Calculated properties

Q: What does r2SCAN+rVV10 give for Y2GeSb (#63)?
A: The elastic constant C44 is 19.4 GPa, the elastic constant C55 is 86.6 GPa and the elastic constant C66 is 34.8 GPa.

Task: estimate the DFT (r2SCAN) result for SrSc2In3 (P4/mmm).
Answer: elastic constant C11 62.8 GPa, elastic constant C12 47.6 GPa, elastic constant C13 44.4 GPa, elastic constant C33 76.5 GPa, elastic constant C44 45.3 GPa and elastic constant C66 48.1 GPa

Task: estimate the r2SCAN+U result for Sr2MnPdO6 (R-3).
Answer: elastic constant C15 0.9 GPa

Q: What does DFT (r2SCAN) give for HfPtCuZn (#216)?
A: The elastic constant C11 is 185 GPa, the elastic constant C12 is 160 GPa and the elastic constant C44 is 40.1 GPa.

Task: estimate the DFT (r2SCAN) result for Pt5S4 (P21/c).
Answer: elastic constant C46 0.6 GPa

Q: What does DFT (r2SCAN) give for Zn2InAsO6 (#15)?
A: The elastic constant C46 is 5.2 GPa.

Q: What does DFT (r2SCAN) give for Zr5C4O (Immm)?
A: The elastic constant C44 is 155 GPa, the elastic constant C55 is 172 GPa and the elastic constant C66 is 164 GPa.

Task: estimate the r2SCAN+rVV10 result for C16H20N8O8Zn (P-1).
Answer: elastic constant C44 21.4 GPa, elastic constant C55 13.3 GPa, elastic constant C66 10.9 GPa, elastic constant C14 5.2 GPa, elastic constant C15 -2.0 GPa and elastic constant C16 2.4 GPa

Task: estimate the DFT (r2SCAN) result for MgRhGe (Pnma).
Answer: elastic constant C44 33.5 GPa, elastic constant C55 48.1 GPa and elastic constant C66 37.6 GPa

Q: What does DFT (r2SCAN) give for indium sulphide (#11)?
A: The elastic constant C46 is -6.6 GPa.

Q: What does DFT (r2SCAN) give for MgPd4 (#87)?
A: The elastic constant C11 is 208 GPa, the elastic constant C12 is 117 GPa, the elastic constant C13 is 130 GPa, the elastic constant C33 is 192 GPa, the elastic constant C44 is 77.1 GPa and the elastic constant C66 is 60.9 GPa.

Task: estimate the DFT (r2SCAN) result for Pd6PtAu2 (#12).
Answer: elastic constant C11 253 GPa, elastic constant C12 163 GPa, elastic constant C13 139 GPa, elastic constant C22 229 GPa, elastic constant C23 166 GPa and elastic constant C33 245 GPa